Task: estimate the r2SCAN+D4 result for YAlCO (P63mc).
Answer: total magnetic moment per atom 0.00 μB/atom

Task: estimate the r²SCAN result for NaBiSnS4 (P4122).
Answer: total magnetic moment per atom 0.00 μB/atom